At the PBEsol level, orthorhombic ZnSiN2 (-1% uniaxial strain parallel to [010]) (remark: doubtful) shows a harmonic average of the effective mass of holes over crystal directions of 1.101 m_e.

At the optB88-vdW level, ordered SnS1.5Se0.5 (P3m1) (biaxially strained by +0.5% in the (0001) plane) shows a cell volume per atom of 24.8 Å3/atom.

At the PBE+D3(BJ) level, ZrMoS4 (zirconium molybdenum sulfide) (P-6m2) (+1.6% uniaxial strain parallel to [0001]) shows an average lateral strain of -0.054 %.

According to AM05, K4AlTaCl12 (potassium aluminum tantalum chloride) (R-3m) (remark: doubtful) has an effective mass of electrons of 1.62 m_e.

At the PBE+D3(BJ) level, 2H-SnS2 (P-3m1) shows a cell volume per atom of 22.6 Å3/atom.

At the WC level, In2RuFeO6 (R3) (on the lattice of Bi2RuFeO6) (remark: doubtful) shows a magnetic moment of 0.31 μB/atom.

According to r2SCAN, PdO (palladium oxide) (F-43m) has a mass per unit volume of 7.208 g/cm³, an avg. NN distance r_NN of 2.092 Å, a lattice parameter along the a axis of 4.832 Å and a minimum distance from Pd to any other atom of 2.092 Å. Experiment gives PdO (tetragonal, P42/mmc) a density of 8.3 g/cm³ (298 K).

At the LDA level, KZnCO3F (P-6m2) (cell parameters taken from KCdCO3F) shows an effective mass of electrons of 0.38 m_e.

At the HSE06@PBE level, Pb2Si3C5 (C2) shows a calculated minimum direct band gap of 2.765 eV.

According to PBE, YInAl2O6 (yttrium indium aluminum oxide) (R32) (biaxially strained by -1% in the (0001) plane) has an out-of-plane strain normal to (0001) of 0.541 %.

At the GW (G0W0@PBE) level, cubic perovskite YAlO3 shows a calculated band-gap energy of 4.56 eV.

According to PBEsol, Ru2CoPdSi8 (ruthenium cobalt palladium silicide) (R3m) (at p = 6 GPa) has a DOS near E_F (about ±0.4 eV) of 0.345 states/eV per atom.

According to PBE, KNaSbNbO6 (F-43m) (biaxially strained by +3% in the (110) plane) has a cell volume per atom of 13.2 Å3/atom.

At the HSE06@PBE level, MoSeTe (P6_3mc) shows a calculated band-gap energy of 0.94 eV.

At the PBE level, In2GaAlO6 (indium gallium aluminum oxide) (P-6m2) (remark: without LO-TO splitting) shows a highest phonon wavenumber at q = 0 (without LO–TO splitting) of 694 cm-1.

At the PBE level, ordered AlAs0.5P0.5 (P3m1) (biaxially strained by -1.5% in the (10-10) plane) (remark: without LO-TO splitting) shows a highest phonon wavenumber at q = 0 (without LO–TO splitting) of 418 cm-1.

According to PBE, Ti3MoRuCo intermetallic (P4mm) has a DOS near E_F (about ±0.2 eV) of 0.768 states/eV per atom, a spin polarization P close to the Fermi level of -7.03 % and a highest spin moment of any atom of 0.534 μ_B.

According to HSE06, InAl2As2Sb (Imm2) (+0.8% uniaxial strain along [010]) has a calculated band-gap energy of 1.37 eV.

At the SevenNet-l3i5 (machine-learned potential) level, a two-dimensional (2D) nanosheet of CuSe (copper selenide) (cell parameters taken from FeSe) shows a softest optical mode frequency at q = 0 (negative if unstable) of 97.48 cm-1.

At the revTPSS level, Pb2HfSnO6 (lead hafnium tin oxide) (P4/mmm) (at p = 15 GPa) shows a cell volume per atom of 12.8 Å3/atom.

At the PBE level, SmCo4Ni5Ge4 (samarium cobalt nickel germanide) (I4/mcm) shows a cell volume per atom of 13.2 Å3/atom.

At the r²SCAN+D3(BJ) level, chalcopyrite MgSiN2 shows a cell volume per atom of 10.4 Å3/atom.

According to GW (G0W0@PBEsol), antifluorite Be2C (-2.25% axial strain along [111] at fixed cross-section) has a calculated band-gap energy of 1.91 eV.

According to PBEsol, MgLaLuO4 (I4mm) has a cell volume per atom of 12.4 Å3/atom.

At the PBE level, Sr2NiTeO6 (I4/m) (+1% axial strain along [001] at fixed cross-section) (remark: not the ground state) shows a highest spin moment of any atom of 1.550 μ_B, a strain energy of 0.739 meV per atom and an axial stress under uniaxial loading (tensile positive) of 1.794 GPa.

At the LDA level, Hf2SSe2Te (P3m1) (-2.4% biaxial strain in the (0001) plane) shows a DOS near E_F (about ±0.2 eV) of 0.231 states/eV per atom.

According to MACE-MPA-0 (machine-learned potential), LiAgClBr (P4/mmm) (biaxially strained by -2.4% in the (100) plane) (remark: without LO-TO splitting) has a highest phonon wavenumber at q = 0 (without LO–TO splitting) of 162 cm-1.

At the PW91 level, HfSnTe2Se2 (C2) shows a cell volume per atom of 37.8 Å3/atom.

At the PBEsol level, GeSi3C3Sn (P3m1) (+1% uniaxial strain along [1-100]) shows a DOS near E_F (about ±0.2 eV) of 0.156 states/eV per atom.

According to PBE+D3, LiSbSe2 (Cm) (biaxially strained by +3% in the (001) plane) (remark: doubtful: the gap is so narrow that the bands may be crossed or inverted) has a calculated band-gap energy of 0.10 eV.

At the HSE06 level, a two-dimensional (2D) nanosheet of InSbSeTe2 shows a calculated minimum direct band gap of 0.486 eV.

At the r2SCAN level, a two-dimensional (2D) nanosheet of ordered MoS0.5Se1.5 (-1% in-plane uniaxial strain perpendicular to the shortest lattice vector) (remark: doubtful) shows an ionization potential of 5.45 eV.